Simulation summary

According to r²SCAN+rVV10 with HSE06 band edges, a film of TaN (11-20) (P-62m) on KGa3 (112) (remark: this method failed a lab check: a barrier's change between two metals on one substrate) has a barrier height Φ_Bn of 0.39 eV and a barrier height Φ_Bp of 0.13 eV.

According to r²SCAN with HSE06 band edges, TiN/diamond (110) (remark: this method failed its lab check) has a barrier height Φ_Bn of 4.50 eV and a barrier height Φ_Bp of 0.79 eV.

According to r²SCAN+rVV10 with HSE06 band edges, a film of TaIr3 (110) on CaBr2 (010) (remark: this method failed a lab check: a barrier's change between two metals on one substrate) has a barrier height Φ_Bn of 2.80 eV and a barrier height Φ_Bp of 3.09 eV.

According to r²SCAN+rVV10 with HSE06 band edges, the interface between Ni (001) and SrO-terminated SrTiO3 (001) has a barrier height Φ_Bn of 0.79 eV.

According to r²SCAN+rVV10 with HSE06 band edges, a VS2 contact to MoSi2N4 monolayer (remark: this method failed a lab check: a barrier's change between two contacts, against spectra) has a barrier height Φ_Bn of 1.915 eV and a barrier height Φ_Bp of 0.462 eV.

At the r²SCAN+rVV10 with HSE06 band edges level, Pm-3m HoHg(110) on I-42d CuAlS2(110) (remark: this method failed a lab check: a barrier's change between two metals on one substrate; 4f levels left out) shows a barrier height Φ_Bn of 1.23 eV and a barrier height Φ_Bp of 1.91 eV.

According to r²SCAN+rVV10 with HSE06 band edges, the interface between Ru (0001) and YOF (0001) has a barrier height Φ_Bn of 2.95 eV.

According to r²SCAN with HSE06 band edges, RuO2 on 3C-SiC(001) (remark: this method failed its lab check) has a barrier height Φ_Bn of 0.16 eV and a barrier height Φ_Bp of 2.07 eV.

At the r²SCAN with HSE06 band edges level, ZrCu5 on Ge(111) (remark: this method failed its lab check) shows a barrier height Φ_Bn of 0.30 eV and a barrier height Φ_Bp of 0.35 eV.

At the r²SCAN with hybrid band edges level, the a-Al0.6Ga0.4O1.5–MoS2 monolayer interface (remark: a learned potential made the glass; this method failed its lab check) shows a conduction band offset ΔE_c (positive if lower in MoS2) of 1.275 eV and a valence band offset ΔE_v (positive if lower in Al0.6Ga0.4O1.5) of 2.723 eV.

According to r²SCAN+rVV10 with HSE06 band edges, the interface between Pd (111) and ZnF2 (110) has a barrier height Φ_Bn of 1.85 eV.

According to hybrid DFT (HSE06), N in place of Si at the interface of NiSi(212) on Si(001) (1.69×10¹⁴ per cm²) (remark: another sort of site lies lower; an idealized interface; the same calculation in r2SCAN failed its lab check) has a barrier height for electrons (Φ_B,n) of 0.75 eV and a φ_B,p of 0.40 eV.

According to r²SCAN with HSE06 band edges, MoSi2/CdSe (0001) (remark: this method failed a lab check: a barrier's change between two contacts on one III–V crystal; this method failed a lab check: a barrier's change between two nitrides or other such compounds on Si or Ge) has a barrier height Φ_Bn of -0.19 eV and a barrier height Φ_Bp of 1.60 eV.

According to r²SCAN+rVV10 with HSE06 band edges, Pnma PtSi(100) on Pa-3 PtP2(100) (remark: this method failed a lab check: a barrier's change between two metals on one substrate) has a barrier height Φ_Bn of 0.98 eV and a barrier height Φ_Bp of 0.78 eV.

At the r²SCAN with HSE06 band edges level, TiRh3/AlN (000-1) (remark: this method failed its lab check) shows a barrier height Φ_Bn of 3.09 eV and a barrier height Φ_Bp of 2.52 eV.

According to r²SCAN with HSE06 band edges, LaGe/c-BN (001) (remark: this method failed its lab check) has a barrier height Φ_Bn of 2.81 eV and a barrier height Φ_Bp of 2.97 eV.

At the r²SCAN+rVV10 with HSE06 band edges level, a film of NbSe3 (001) on rhombohedral BaTiO3 (11-20) (remark: this method failed a lab check: a barrier's change between two metals on one substrate) shows a barrier height Φ_Bn of 0.85 eV and a barrier height Φ_Bp of 2.82 eV.

According to r²SCAN with HSE06 band edges, VPt/Ge (110) (remark: this method failed its lab check) has a barrier height Φ_Bn of 0.51 eV and a barrier height Φ_Bp of 0.15 eV.

At the r²SCAN+rVV10 with HSE06 band edges level, a film of Bi (0001) on AlAs (110) (remark: this method failed a lab check: a barrier's change between two metals on one substrate) shows a barrier height Φ_Bn of 0.99 eV and a barrier height Φ_Bp of 0.99 eV.

At the r²SCAN+rVV10 with HSE06 band edges level, the interface between Cd (0001) and tetragonal zirconia-type HfO2 (101) shows a barrier height Φ_Bn of 1.93 eV.

According to r²SCAN+rVV10 with HSE06 band edges, a film of TmAu (110) on tetragonal ZrO2 (001) (remark: this method failed a lab check: a barrier's change between two metals on one substrate; 4f levels left out) has a barrier height Φ_Bn of 0.80 eV and a barrier height Φ_Bp of 4.89 eV.

At the r²SCAN+rVV10 with HSE06 band edges level, a film of CuAl (001) on CrN (100) (remark: this method failed a lab check: a barrier's change between two metals on one substrate) shows a barrier height Φ_Bn of 0.39 eV and a barrier height Φ_Bp of 1.23 eV.

According to r²SCAN+rVV10 with HSE06 band edges, the interface between In (101) and NaTaO3 (001) has a barrier height Φ_Bn of 0.14 eV.

According to r²SCAN+rVV10 with HSE06 band edges, a Tl (0001) contact to GaTe monolayer (remark: this method failed a lab check: a barrier's change between two contacts, against spectra) has a barrier height Φ_Bn of 0.358 eV and a barrier height Φ_Bp of 1.764 eV.

According to r²SCAN+rVV10 with HSE06 band edges, a film of Ti5Si4 (001) on RuSb2 (101) (remark: this method failed a lab check: a barrier's change between two metals on one substrate) has a barrier height Φ_Bn of 0.52 eV and a barrier height Φ_Bp of 0.00 eV.

According to r²SCAN+rVV10 with HSE06 band edges, a film of ErSb (100) on LiI (100) (remark: this method failed a lab check: a barrier's change between two metals on one substrate; 4f levels left out) has a barrier height Φ_Bn of 2.24 eV and a barrier height Φ_Bp of 2.73 eV.

According to r²SCAN with HSE06 band edges, VPd3/InGaP2 (001) (remark: this method failed its lab check) has a barrier height Φ_Bn of 1.02 eV and a barrier height Φ_Bp of 0.71 eV.

According to r²SCAN+rVV10 with HSE06 band edges, a film of ScSi (010) on NbFeSb (110) (remark: this method failed a lab check: a barrier's change between two metals on one substrate) has a barrier height Φ_Bn of 0.70 eV and a barrier height Φ_Bp of 0.56 eV.

According to r²SCAN with hybrid band edges, the a-Hf0.5Sc0.5O1.5N0.17–4H-SiC interface (remark: a learned potential made the glass; this method failed a lab check: barrier for electrons) has a conduction band offset ΔE_c (positive if lower in 4H-SiC) of 0.415 eV.

According to r²SCAN+rVV10 with HSE06 band edges, P4/mmm PdHg(101) on Pnma SrSnO3(010) (remark: this method failed a lab check: a barrier's change between two metals on one substrate) has a barrier height Φ_Bn of 1.09 eV and a barrier height Φ_Bp of 2.48 eV.

According to r²SCAN+rVV10 with HSE06 band edges, the interface between Rh (001) and GaN (11−20) has a barrier height Φ_Bn of 1.61 eV.

At the r²SCAN with HSE06 band edges level, NiSi on GaSb(110) (remark: this method failed a lab check: a barrier's change between two contacts on one III–V crystal; this method failed a lab check: a barrier's change between two nitrides or other such compounds on Si or Ge) shows a barrier height Φ_Bn of 0.29 eV and a barrier height Φ_Bp of 0.25 eV.